Calculated properties

1. VTiZr2N4 in R-3m: r2SCAN meta-GGA E_hull (compound itself excluded from the hull) 67 meV atom⁻¹, density of states at the Fermi level 0.29 per eV per atom